DFT results

[harmonic transition-state theory on r²SCAN+rVV10//rev-vdW-DF2] splitting of chemisorbed CH3CHCH into adsorbed CH3CCH and a hydrogen adatom on Al-terminated Ni2Al3(10-11) (remark: the same calculation in rev-vdW-DF2 missed its lab check on barriers): log₁₀ of the forward rate constant k_f (s⁻¹) at 200 °C = 8.9, log₁₀ of the forward rate constant k_f (s⁻¹) at 300 °C = 9.7, log₁₀ of the forward rate constant k_f (s⁻¹) at 400 °C = 10.2, lg(k_rev/s⁻¹) at 300 °C, site-normalised, unit coverages = 5.6
[harmonic transition-state theory on r²SCAN+rVV10//rev-vdW-DF2] decomposition of surface-bound Si3H8 to surface-bound SiH3SiHSiH3 and H on Si-terminated CoSi2(111) bearing a Cp precoverage of 4.0 per nm², simulation cell of 1.49 nm² in the surface plane (remark: the same calculation in rev-vdW-DF2 missed its lab check on clean surfaces' barriers; the layer has a lower arrangement that the search missed; the barrier may be too high, as the path starts above the reactants' lowest state): log₁₀ of the forward rate constant k_f (s⁻¹) at 200 °C = -6.2, log₁₀ of the forward rate constant k_f (s⁻¹) at 300 °C = -3.2, log₁₀ of the forward rate constant k_f (s⁻¹) at 400 °C = -1.0, log10 of the probability of reaction per impinging gas molecule at 300 °C, provided the layer does not block it = -14.2
[harmonic transition-state theory on rev-vdW-DF2] SiH3–Cl bond-breaking step SiH3Cl* → SiH3* + Cl* on Si-terminated t-WSi2(112) with 4.0 N(CH3)2 nm⁻² preadsorbed, simulation cell of 1.24 nm² in the surface plane (remark: this method missed its lab check on clean surfaces' barriers; the barrier may be too high, as the path starts above the reactants' lowest state): log₁₀ of the forward rate constant k_f (s⁻¹) at 200 °C = -3.7, log₁₀ of the forward rate constant k_f (s⁻¹) at 300 °C = -1.1, log₁₀ of the forward rate constant k_f (s⁻¹) at 400 °C = 0.7, lg(k_rev/s⁻¹) at 300 °C, site-normalised, unit coverages = -6.8, log10 of the probability of reaction per impinging gas molecule at 300 °C, provided the layer does not block it = -14.0
[harmonic transition-state theory on rev-vdW-DF2] dissociation step *Mo(CH2CHCHCH2)(CH2CHCCH2) → *Mo(CH2CHCHCH2) + *CH2CHCCH2 on O/Mo(110) with 8.0 O atoms per nm² already on the surface, simulation cell of 1.12 nm² in the surface plane (remark: this method missed its lab check on clean surfaces' barriers; the layer rearranges into a higher form than its reference, and a lower one may exist; DFT didn't follow the whole path): log₁₀ of the forward rate constant k_f (s⁻¹) at 200 °C = -0.5, log₁₀ of the forward rate constant k_f (s⁻¹) at 300 °C = 1.9, log₁₀ of the forward rate constant k_f (s⁻¹) at 400 °C = 3.6, lg(k_rev/s⁻¹) at 300 °C, site-normalised, unit coverages = 1.6
[harmonic transition-state theory on RPBE//rev-vdW-DF2] decomposition of surface-bound SiBr2Cl2 to surface-bound SiBr2Cl and Cl on Si-terminated ZrSi2(021) (c < a < b) (remark: DFT didn't follow the whole path; the reactant is unbound in this method, so this means little): log₁₀ of the forward rate constant k_f (s⁻¹) at 200 °C = 6.8, log₁₀ of the forward rate constant k_f (s⁻¹) at 300 °C = 7.8, log₁₀ of the forward rate constant k_f (s⁻¹) at 400 °C = 8.5
[harmonic transition-state theory on RPBE//rev-vdW-DF2] the reaction Pt(CH3)2(CO)2* → Pt(CH2)(CH3)(CO)2* + H* on Si-terminated PtSi(011) (axes b < a < c) precovered with 15.8 Si per nm², 1.58 nm² cell (remark: the surface itself rearranges; the search may have missed a lower arrangement of the layer; a lower path, on which other bonds change too, may exist; may be too fast, as any rise to the separated fragments isn't counted): log₁₀ of the forward rate constant k_f (s⁻¹) at 200 °C = -2.4, log₁₀ of the forward rate constant k_f (s⁻¹) at 300 °C = 0.3, log₁₀ of the forward rate constant k_f (s⁻¹) at 400 °C = 2.1, log10 of the fraction of gas-phase collisions with the surface that lead to reaction at 300 °C = -17.9
[harmonic transition-state theory on optB88-vdW//rev-vdW-DF2] AlCl3* → AlCl2* + Cl* on F-precovered Al/Rh-terminated RhAl(110) (11.9 F/nm²), simulation cell of 1.01 nm² in the surface plane (remark: the same calculation in rev-vdW-DF2 missed its lab check on clean surfaces' barriers; the surface itself rearranges; the layer rearranges into a lower form than its reference; an adsorbed state may be short-lived; it may split as it lands; counts from the reactant's rearranged layer; may include a further rebuilding of the surface; may be too fast, as any rise to the separated fragments isn't counted): log₁₀ of the forward rate constant k_f (s⁻¹) at 200 °C = 12.1, log₁₀ of the forward rate constant k_f (s⁻¹) at 300 °C = 12.2, log₁₀ of the forward rate constant k_f (s⁻¹) at 400 °C = 12.3
[harmonic transition-state theory on optB88-vdW//rev-vdW-DF2] reaction Ru(CH2CHCHCH2)(PhEt)* → Ru(CH2CHCHCH2)* + PhEt* on Ru(0001) precovered with 3.8 NH per nm², 1.59 nm² cell, PhEt: ethylbenzene (remark: the same calculation in rev-vdW-DF2 missed its lab check on clean surfaces' barriers; a bond is so stretched that an adsorbate may be little more than its pieces; may be too fast, as any rise to the separated fragments isn't counted): log₁₀ of the forward rate constant k_f (s⁻¹) at 200 °C = 9.8, log₁₀ of the forward rate constant k_f (s⁻¹) at 300 °C = 10.3, log₁₀ of the forward rate constant k_f (s⁻¹) at 400 °C = 10.6
[harmonic transition-state theory on RPBE//rev-vdW-DF2] H-transfer step from adsorbed CH2C(O)CCHC to the Ir(100) surface, CH2C(O)CCHC* → CHC(O)CCHC* + H*: log₁₀ of the forward rate constant k_f (s⁻¹) at 200 °C = 12.3, log₁₀ of the forward rate constant k_f (s⁻¹) at 300 °C = 12.6, log₁₀ of the forward rate constant k_f (s⁻¹) at 400 °C = 12.8, lg(k_rev/s⁻¹) at 300 °C, site-normalised, unit coverages = 6.6
[harmonic transition-state theory on r²SCAN+rVV10//rev-vdW-DF2] H loss from adsorbed SiH2I2 to give SiHI2* and H* on Co/Si-terminated CoSi(100) with 20.5 atoms/nm² of predeposited Co, simulation cell of 1.17 nm² in the surface plane (remark: the same calculation in rev-vdW-DF2 missed its lab check on clean surfaces' barriers; the energy of spin polarization is rev-vdW-DF2's; an adsorbed state may be short-lived; it may split as it lands; the saddle is mainly another motion than the bond's breaking; the slab's lower magnetic state isn't used; further bonds break past the saddle): log₁₀ of the forward rate constant k_f (s⁻¹) at 200 °C = 12.0, log₁₀ of the forward rate constant k_f (s⁻¹) at 300 °C = 12.1, log₁₀ of the forward rate constant k_f (s⁻¹) at 400 °C = 12.2
[harmonic transition-state theory on rev-vdW-DF2] the reaction CH4* → CH3* + H* on Si-terminated NiSi2(111) precovered with 5.2 CH3 per nm², 1.15 nm² cell (remark: this method missed its lab check on clean surfaces' barriers): log₁₀ of the forward rate constant k_f (s⁻¹) at 200 °C = -7.0, log₁₀ of the forward rate constant k_f (s⁻¹) at 300 °C = -4.1, log₁₀ of the forward rate constant k_f (s⁻¹) at 400 °C = -2.0, lg(k_rev/s⁻¹) at 300 °C, site-normalised, unit coverages = -2.3, log10 of the probability of reaction per impinging gas molecule at 300 °C, provided the layer does not block it = -15.3
[harmonic transition-state theory on r²SCAN+rVV10//rev-vdW-DF2] reaction Ru(acac)* → Ru(CH3C(O)CHC(CH2)O)* + H* on Al/Ru-terminated RuAl(110), acac: acetylacetonate (remark: the same calculation in rev-vdW-DF2 missed its lab check on barriers; the slab's lower magnetic state isn't used): log₁₀ of the forward rate constant k_f (s⁻¹) at 200 °C = 12.1, log₁₀ of the forward rate constant k_f (s⁻¹) at 300 °C = 12.1, log₁₀ of the forward rate constant k_f (s⁻¹) at 400 °C = 12.2, lg(k_rev/s⁻¹) at 300 °C, site-normalised, unit coverages = 5.8
[harmonic transition-state theory on RPBE//rev-vdW-DF2] decomposition of adsorbed CH3CH(C)NCHCNC(CH)CH2 to adsorbed CH3CH(C)NCHCNCCH2 and adsorbed CH on the Ni(111) surface: log₁₀ of the forward rate constant k_f (s⁻¹) at 200 °C = 8.5, log₁₀ of the forward rate constant k_f (s⁻¹) at 300 °C = 9.3, log₁₀ of the forward rate constant k_f (s⁻¹) at 400 °C = 9.8, lg(k_rev/s⁻¹) at 300 °C, site-normalised, unit coverages = 9.7
[harmonic transition-state theory on rev-vdW-DF2] reaction Cu(P(CH3)3)(Cp)* → Cu(P(CH3)3)* + (Cp)* on Al/Cu-terminated θ-CuAl2(101) (remark: this method missed its lab check on barriers; a bond is so stretched that an adsorbate may be little more than its pieces; the saddle has no imaginary mode on a rigid slab): log₁₀ of the forward rate constant k_f (s⁻¹) at 200 °C = 11.7, log₁₀ of the forward rate constant k_f (s⁻¹) at 300 °C = 11.8, log₁₀ of the forward rate constant k_f (s⁻¹) at 400 °C = 11.9
[harmonic transition-state theory on optB88-vdW//rev-vdW-DF2] the reaction SiHC(CH3)(NCH3)2* → Me-amd* + SiH* on Co(0001), Me-amd: N,N'-dimethylacetamidinate (remark: the same calculation in rev-vdW-DF2 missed its lab check on barriers; the saddle has no imaginary mode on a rigid slab): log₁₀ of the forward rate constant k_f (s⁻¹) at 200 °C = 12.0, log₁₀ of the forward rate constant k_f (s⁻¹) at 300 °C = 12.1, log₁₀ of the forward rate constant k_f (s⁻¹) at 400 °C = 12.2, lg(k_rev/s⁻¹) at 300 °C, site-normalised, unit coverages = -3.6
[harmonic transition-state theory on RPBE//rev-vdW-DF2] C2H5* → CH3* + CH2* on the Si/Ti-terminated C54-TiSi2(131) surface, indexed with a < b < c: log₁₀ of the forward rate constant k_f (s⁻¹) at 200 °C = 1.5, log₁₀ of the forward rate constant k_f (s⁻¹) at 300 °C = 3.7, log₁₀ of the forward rate constant k_f (s⁻¹) at 400 °C = 5.2, lg(k_rev/s⁻¹) at 300 °C, site-normalised, unit coverages = 2.6
[harmonic transition-state theory on rev-vdW-DF2] reaction Ni(iPr-amd)2* → Ni(iPr-amd)* + iPr-amd* on Al/Ni-terminated NiAl(110) precovered with 21.9 Ni per nm², 1.64 nm² cell, iPr-amd: N,N'-diisopropylacetamidinate (remark: this method missed its lab check on clean surfaces' barriers; the barrier may be far too high, as the path may not begin at the reactant's lowest pose; the surface itself rearranges; the program warned about an electronic state; may be too fast, as any rise to the separated fragments isn't counted): log₁₀ of the forward rate constant k_f (s⁻¹) at 200 °C = 4.7, log₁₀ of the forward rate constant k_f (s⁻¹) at 300 °C = 6.0, log₁₀ of the forward rate constant k_f (s⁻¹) at 400 °C = 6.9, log10 of the fraction of gas-phase collisions with the surface that lead to reaction at 300 °C = 0.0
[harmonic transition-state theory on RPBE//rev-vdW-DF2] reaction Hf(CH3O)(MeCp)2(CH3)(NH3)* → Hf(CH3O)(MeCp)2(NH3)* + CH3* on Hf/N-terminated HfN(100): log₁₀ of the forward rate constant k_f (s⁻¹) at 200 °C = -0.9, log₁₀ of the forward rate constant k_f (s⁻¹) at 300 °C = 1.5, log₁₀ of the forward rate constant k_f (s⁻¹) at 400 °C = 3.2, lg(k_rev/s⁻¹) at 300 °C, site-normalised, unit coverages = -1.5
[harmonic transition-state theory on r²SCAN+rVV10//rev-vdW-DF2] the reaction Al(N(CH3)2)3F* → Al(N(CH3)2)2F* + N(CH3)2* on Al-terminated D023-ZrAl3(110) (remark: the same calculation in rev-vdW-DF2 missed its lab check on barriers): log₁₀ of the forward rate constant k_f (s⁻¹) at 200 °C = 9.3, log₁₀ of the forward rate constant k_f (s⁻¹) at 300 °C = 10.0, log₁₀ of the forward rate constant k_f (s⁻¹) at 400 °C = 10.4, lg(k_rev/s⁻¹) at 300 °C, site-normalised, unit coverages = -2.6
[harmonic transition-state theory on RPBE//rev-vdW-DF2] reaction ScCp3* → ScCp2* + (Cp)* on Al/Sc-terminated Al3Sc(111) precovered with 10.3 Sc per nm², simulation cell of 2.03 nm² in the surface plane (remark: an adsorbed state may be short-lived; it may split as it lands; the program warned about an electronic state; only an estimate, as no saddle converged; may be too fast, as any rise to the separated fragments isn't counted): log₁₀ of the forward rate constant k_f (s⁻¹) at 200 °C = 12.9, log₁₀ of the forward rate constant k_f (s⁻¹) at 300 °C = 13.0, log₁₀ of the forward rate constant k_f (s⁻¹) at 400 °C = 13.1
[harmonic transition-state theory on rev-vdW-DF2] reaction CuH* → Cu* + H* on Al/Cu-terminated η2-CuAl(001) (axes b < c < a) (remark: this method missed its lab check on barriers): log₁₀ of the forward rate constant k_f (s⁻¹) at 200 °C = 3.0, log₁₀ of the forward rate constant k_f (s⁻¹) at 300 °C = 4.8, log₁₀ of the forward rate constant k_f (s⁻¹) at 400 °C = 6.1, lg(k_rev/s⁻¹) at 300 °C, site-normalised, unit coverages = 9.1
[harmonic transition-state theory on optB88-vdW//rev-vdW-DF2] the reaction CO2* → CO* + O* on Rh(211) precovered with 7.5 O per nm², 1.07 nm² cell (remark: the same calculation in rev-vdW-DF2 missed its lab check on clean surfaces' barriers; the barrier may be too high, as the path starts above the reactants' lowest state; the layer rearranges into a higher form than its reference, and a lower one may exist): log₁₀ of the forward rate constant k_f (s⁻¹) at 200 °C = -1.5, log₁₀ of the forward rate constant k_f (s⁻¹) at 300 °C = 0.6, log₁₀ of the forward rate constant k_f (s⁻¹) at 400 °C = 2.1, lg(k_rev/s⁻¹) at 300 °C, site-normalised, unit coverages = 6.9, log10 of the probability of reaction per impinging gas molecule at 300 °C, provided the layer does not block it = -10.9
[harmonic transition-state theory on optB88-vdW//rev-vdW-DF2] reaction SiH3CH3* → CH3* + SiH3* on Si-terminated MnP-type RhSi(011) (axes b < a < c) precovered with 4.4 CH2CHCH2 per nm², simulation cell of 1.58 nm² in the surface plane (remark: the same calculation in rev-vdW-DF2 missed its lab check on clean surfaces' barriers; the barrier may be too high, as the path starts above the reactants' lowest state; the layer rearranges into a higher form than its reference, and a lower one may exist): log₁₀ of the forward rate constant k_f (s⁻¹) at 200 °C = -36.8, log₁₀ of the forward rate constant k_f (s⁻¹) at 300 °C = -28.5, log₁₀ of the forward rate constant k_f (s⁻¹) at 400 °C = -22.6, log10 of the probability of reaction per impinging gas molecule at 300 °C, provided the layer does not block it = -40.0
[harmonic transition-state theory on optB88-vdW//rev-vdW-DF2] the reaction MoCl4* + H* → MoCl3* + HCl* on Mo/Si-terminated tetragonal MoSi2(110) (remark: the same calculation in rev-vdW-DF2 missed its lab check on barriers; the path's real top is probably higher; only an estimate, as no saddle converged): base-10 logarithm of the per-site forward rate constant in s⁻¹ at 200 °C and unit coverages = -5.0, base-10 logarithm of the per-site forward rate constant in s⁻¹ at 300 °C and unit coverages = -1.5, base-10 logarithm of the per-site forward rate constant in s⁻¹ at 400 °C and unit coverages = 0.9, lg(k_rev/s⁻¹) at 300 °C, site-normalised, unit coverages = 11.3
[harmonic transition-state theory on rev-vdW-DF2] reaction Al(CH3)2Cl* → Al(CH3)Cl* + CH3* on Al-terminated γ-TiAl(110) precovered with 8.8 Cl per nm², simulation cell of 1.37 nm² in the surface plane (remark: this method missed its lab check on clean surfaces' barriers; the surface itself rearranges; the layer rearranges into a lower form than its reference; an adsorbed state may be short-lived; the layer has a lower arrangement that the search missed; the barrier may be far too high, as the path may not begin at the reactant's lowest pose; the saddle has no imaginary mode on a rigid slab; counts from the reactant's rearranged layer; the top may be too high, as its layer is in a higher form than the reactant's; the search may have missed a lower arrangement of the layer; may include a further rebuilding of the surface; the layer is metastable; the saddle is mainly another motion than the bond's breaking; may be too fast, as any rise to the separated fragments isn't counted): log₁₀ of the forward rate constant k_f (s⁻¹) at 200 °C = -8.7, log₁₀ of the forward rate constant k_f (s⁻¹) at 300 °C = -5.5, log₁₀ of the forward rate constant k_f (s⁻¹) at 400 °C = -3.3
[harmonic transition-state theory on rev-vdW-DF2] the reaction NiCl2* → NiCl* + Cl* on Ni/Si-terminated NiSi(111) precovered with 2.6 Si per nm², 1.16 nm² cell (remark: this method missed its lab check on clean surfaces' barriers; it may split as it lands): log₁₀ of the forward rate constant k_f (s⁻¹) at 200 °C = 10.1, log₁₀ of the forward rate constant k_f (s⁻¹) at 300 °C = 10.5, log₁₀ of the forward rate constant k_f (s⁻¹) at 400 °C = 10.8
[harmonic transition-state theory on RPBE//rev-vdW-DF2] the reaction Al(N(CH3)2)(Cp)* → Al(Cp)* + N(CH3)2* on Al/Co-terminated CoAl(110) (remark: an adsorbate's ring lies on the surface, and has nearly left its metal): log₁₀ of the forward rate constant k_f (s⁻¹) at 200 °C = 3.1, log₁₀ of the forward rate constant k_f (s⁻¹) at 300 °C = 4.9, log₁₀ of the forward rate constant k_f (s⁻¹) at 400 °C = 6.2
[harmonic transition-state theory on rev-vdW-DF2] the reaction Ti(CH3)Cl3* → Ti(CH2)Cl3* + H* on Al-terminated Al3Ti(110) precovered with 7.1 CH3 per nm², 1.4 nm² cell (remark: this method missed its lab check on clean surfaces' barriers; an adsorbed state may be short-lived; the layer has a lower arrangement that the search missed; the layer rearranges into a higher form than its reference, and a lower one may exist; the search may have missed a lower arrangement of the layer; the layer is metastable; a lower path may have been missed; may be too fast, as any rise to the separated fragments isn't counted): log₁₀ of the forward rate constant k_f (s⁻¹) at 200 °C = -7.2, log₁₀ of the forward rate constant k_f (s⁻¹) at 300 °C = -3.9, log₁₀ of the forward rate constant k_f (s⁻¹) at 400 °C = -1.5